First-principles data

hybrid DFT (HSE06) gives BiAl2S4 (P4/nnc) a complexity factor of the electrons in HSE06 of 1.5, an electron mass in HSE06, in the lightest direction of 2.55 mₑ, an electron mass in HSE06, in the heaviest direction of 3.06 mₑ, a least vertical distance from the electrons' band to the next, near its edge, in HSE06 of 0.00 eV, an assured complexity factor of the electrons in HSE06 of 1.5 and an assured density-of-states mass of the electrons in HSE06 of 3.79 mₑ.

hybrid DFT (HSE06) gives antifluorite Mg2Ge (Fm-3m) a complexity factor of the electrons in HSE06 of 3.2, an electron mass in HSE06, in the lightest direction of 0.26 mₑ, an electron mass in HSE06, in the heaviest direction of 0.26 mₑ, a least vertical distance from the electrons' band to the next, near its edge, in HSE06 of 0.51 eV, an assured complexity factor of the electrons in HSE06 of 3.2 and an assured density-of-states mass of the electrons in HSE06 of 0.56 mₑ.

hybrid DFT (HSE06) gives MgMoN2 (P63/mmc) a complexity factor of the electrons in HSE06 of 14.3, an electron mass in HSE06, in the lightest direction of 0.37 mₑ, a least vertical distance from the electrons' band to the next, near its edge, in HSE06 of 0.00 eV, an assured complexity factor of the electrons in HSE06 of 14.3, an assured density-of-states mass of the electrons in HSE06 of 3.24 mₑ and a least vertical distance from the electrons' band to the next, near its edge, in HSE06, up to 5 eV of 0.00 eV.

hybrid DFT (HSE06) gives Bi2GeO5 (Cmc2_1) a complexity factor of the electrons in HSE06 of 1.1, an electron mass in HSE06, in the lightest direction of 0.43 mₑ, an electron mass in HSE06, in the heaviest direction of 1.18 mₑ, a least vertical distance from the electrons' band to the next, near its edge, in HSE06 of 0.78 eV, an assured complexity factor of the electrons in HSE06 of 1.1 and an assured density-of-states mass of the electrons in HSE06 of 0.60 mₑ.

hybrid DFT (HSE06) gives ordered Ga0.5Al0.5Sb (P-4m2) a complexity factor of the electrons in HSE06 of 2.1, an electron mass in HSE06, in the lightest direction of 0.14 mₑ, an electron mass in HSE06, in the heaviest direction of 0.15 mₑ, a least vertical distance from the electrons' band to the next, near its edge, in HSE06 of 0.52 eV, an assured complexity factor of the electrons in HSE06 of 2.1 and an assured density-of-states mass of the electrons in HSE06 of 0.24 mₑ.

hybrid DFT (HSE06) predicts that Bi5Nb3O15 (Pnc2) has a complexity factor of the electrons in HSE06 of 1.7, an electron mass in HSE06, in the lightest direction of 0.53 mₑ, a least vertical distance from the electrons' band to the next, near its edge, in HSE06 of 0.04 eV, an assured complexity factor of the electrons in HSE06 of 1.7, an assured density-of-states mass of the electrons in HSE06 of 1.23 mₑ and a least vertical distance from the electrons' band to the next, near its edge, in HSE06, up to 5 eV of 0.04 eV.

hybrid DFT (HSE06) predicts that PtSiSb (Pbca) has a complexity factor of the electrons in HSE06 of 2.5, an electron mass in HSE06, in the lightest direction of 0.35 mₑ, an electron mass in HSE06, in the heaviest direction of 2.10 mₑ, a least vertical distance from the electrons' band to the next, near its edge, in HSE06 of 0.00 eV, an assured complexity factor of the electrons in HSE06 of 2.5 and an assured density-of-states mass of the electrons in HSE06 of 1.13 mₑ.

hybrid DFT (HSE06) predicts that stannite-type silver zinc tin sulfide has a complexity factor of the electrons in HSE06 of 0.9, an electron mass in HSE06, in the lightest direction of 0.18 mₑ, an electron mass in HSE06, in the heaviest direction of 0.23 mₑ, a least vertical distance from the electrons' band to the next, near its edge, in HSE06 of 2.1 eV, an assured complexity factor of the electrons in HSE06 of 0.9 and an assured density-of-states mass of the electrons in HSE06 of 0.19 mₑ.

hybrid DFT (HSE06) gives chalcopyrite zinc germanium phosphide (I-42d) a complexity factor of the electrons in HSE06 of 4.2, an electron mass in HSE06, in the lightest direction of 0.30 mₑ, an electron mass in HSE06, in the heaviest direction of 0.45 mₑ, a least vertical distance from the electrons' band to the next, near its edge, in HSE06 of 0.00 eV, an assured complexity factor of the electrons in HSE06 of 4.2 and an assured density-of-states mass of the electrons in HSE06 of 1.00 mₑ.

hybrid DFT (HSE06) gives In7Te10 (R32) a complexity factor of the electrons in HSE06 of 1.1, an electron mass in HSE06, in the lightest direction of 0.39 mₑ, an electron mass in HSE06, in the heaviest direction of 0.44 mₑ, a least vertical distance from the electrons' band to the next, near its edge, in HSE06 of 0.05 eV, an assured complexity factor of the electrons in HSE06 of 1 and an assured density-of-states mass of the electrons in HSE06 of 0.37 mₑ.

hybrid DFT (HSE06) predicts that BiRuO5 (P1) (remark: without spin-orbit coupling) has a complexity factor of the electrons in HSE06 of 1, an electron mass in HSE06, in the lightest direction of 0.77 mₑ, an electron mass in HSE06, in the heaviest direction of 6.25 mₑ, a least vertical distance from the electrons' band to the next, near its edge, in HSE06 of 0.20 eV, an assured complexity factor of the electrons in HSE06 of 0.8 and an assured density-of-states mass of the electrons in HSE06 of 1.38 mₑ.

hybrid DFT (HSE06) predicts that normal spinel magnesium indium sulfide has a complexity factor of the electrons in HSE06 of 2.3, an electron mass in HSE06, in the lightest direction of 0.40 mₑ, an electron mass in HSE06, in the heaviest direction of 0.40 mₑ, a least vertical distance from the electrons' band to the next, near its edge, in HSE06 of 0.01 eV, an assured complexity factor of the electrons in HSE06 of 2.3 and an assured density-of-states mass of the electrons in HSE06 of 0.69 mₑ.

hybrid DFT (HSE06) gives SnF3 (Fm-3m) a complexity factor of the electrons in HSE06 of 4, an electron mass in HSE06, in the lightest direction of 0.52 mₑ, an electron mass in HSE06, in the heaviest direction of 0.52 mₑ, a least vertical distance from the electrons' band to the next, near its edge, in HSE06 of 2.61 eV, an assured complexity factor of the electrons in HSE06 of 4 and an assured density-of-states mass of the electrons in HSE06 of 1.30 mₑ.

hybrid DFT (HSE06) gives chalcopyrite silver gallium selenide a complexity factor of the electrons in HSE06 of 0.9, an electron mass in HSE06, in the lightest direction of 0.12 mₑ, an electron mass in HSE06, in the heaviest direction of 0.13 mₑ, a least vertical distance from the electrons' band to the next, near its edge, in HSE06 of 1.77 eV, an assured complexity factor of the electrons in HSE06 of 0.9 and an assured density-of-states mass of the electrons in HSE06 of 0.12 mₑ.

hybrid DFT (HSE06) gives BaSiTeO6 (P312) a complexity factor of the electrons in HSE06 of 1, an electron mass in HSE06, in the lightest direction of 0.47 mₑ, an electron mass in HSE06, in the heaviest direction of 0.81 mₑ, a least vertical distance from the electrons' band to the next, near its edge, in HSE06 of 2.51 eV, an assured complexity factor of the electrons in HSE06 of 1 and an assured density-of-states mass of the electrons in HSE06 of 0.55 mₑ.

hybrid DFT (HSE06) predicts that BiCuO2 (P2_1/m) has a complexity factor of the electrons in HSE06 of 1, an electron mass in HSE06, in the lightest direction of 0.36 mₑ, an electron mass in HSE06, in the heaviest direction of 0.71 mₑ, a least vertical distance from the electrons' band to the next, near its edge, in HSE06 of 1.44 eV, an assured complexity factor of the electrons in HSE06 of 1 and an assured density-of-states mass of the electrons in HSE06 of 0.50 mₑ.